AlTa3(PO4)6 (R3)
functional: DFT (r2SCAN)
remark: signs depend on the cell's orientation
electro-optic coefficient r33: 1.23 pm/V
electro-optic coefficient r11: 0.84 pm/V
electro-optic coefficient r13: -0.63 pm/V
electro-optic coefficient r22: -0.53 pm/V
electro-optic coefficient r51: -0.24 pm/V
electro-optic coefficient r41: -0.14 pm/V

La2CuP2O (C2/m), absolute temperature 600 K
functional: DFT (r2SCAN)
lattice thermal conductivity: 2.3 W/mK
κ_lat without phonon-isotope scattering: 2.3 W/mK
lattice thermal conductivity at a crystallite size of 100 nm: 1.8 W/mK
lattice thermal diffusivity αL: 1.2 mm²/s
volumetric heat capacity at constant volume: 2.00 MJ/(m³ K)
heat-capacity-weighted relative anharmonic linewidth (% of phonon frequency): 3.8

Zr3ZnO (Cmcm)
functional: DFT (r2SCAN)
electron-phonon interaction constant λel-ph: 0.50
proportion of the total e-ph coupling strength λ carried by the three lowest-lying branches: 25 %
superconducting transition temperature: 1.3 K
superconducting critical temperature Tc (anisotropic calculation): 1.4 K
critical temperature Tc estimated with McMillan's equation: 1.5 K
superconducting transition temperature from the Allen–Dynes formula: 1.5 K

Cu2InAlS4 (I-4), electrons
functional: HSE06+SOC
Seebeck coefficient α for a doping density of 1e+18/cm³ at 600 K: -392 μV/K
Seebeck coefficient α for a doping density of 1e+19/cm³ at 600 K: -204 μV/K
Seebeck coefficient α for a doping density of 1e+20/cm³ at 600 K: -68 μV/K

BeCdSn2As4 (I-42m), conduction-band electrons
functional: HSE06+SOC
Seebeck coefficient α for a doping density of 1e+18/cm³ at 900 K: -354 μV/K
Seebeck coefficient α for a doping density of 1e+19/cm³ at 900 K: -282 μV/K
Seebeck coefficient α for a doping density of 1e+20/cm³ at 900 K: -122 μV/K

KH4F5 (I41/a)
functional: DFT (r2SCAN)
max. polar LO freq.: 3160 cm⁻¹

lithium manganese(III) oxide (Pmmn)
functional: r2SCAN+U
r.m.s. amplitude of vibration of oxygen parallel to the a axis at 298 K: 0.066 Å
rms displacement of O along the b axis at 298 K: 0.103 Å
O c-axis RMS displacement at 298 K: 0.069 Å

Sc3IrZn3Ge2 (P-62m)
functional: PBEsol+SOC
Tc (μ* = 0.10): 0.58 K
Tc (μ* = 0.16): 0.00 K

GdScBr6 (C2), absolute temperature 300 K
functional: r2SCAN+rVV10
median group velocity of heat-carrying phonons along the direction of lowest thermal conductivity: 0.80 km s⁻¹
median lifetime of the phonons responsible for heat conduction along the hardest heat-flow direction: 11 ps

oxammite ((NH4)2C2O4·H2O)
functional: r2SCAN+rVV10
vibrational free energy at 50 K: 223 meV per atom
vibrational free energy at 100 K: 222 meV per atom
vibrational free energy at 200 K: 216 meV per atom
vibrational free energy at 298 K: 207 meV per atom
vibrational free energy at 600 K: 158 meV per atom
vibrational free energy at 1000 K: 57 meV per atom

tetragonal lithium metaborate, conduction-band electrons
functional: HSE06+SOC
Seebeck coefficient α for a doping density of 1e+18/cm³ at 600 K: -500 μV/K
Seebeck coefficient α for a doping density of 1e+19/cm³ at 600 K: -304 μV/K
Seebeck coefficient α for a doping density of 1e+20/cm³ at 600 K: -128 μV/K

OsSbS (P21/c), at 300 K
functional: DFT (r2SCAN)
a-axis lattice thermal conductivity: 30 W/mK
LTC along the b-axis: 24 W/mK
c-axis phonon thermal conductivity kph: 30 W/mK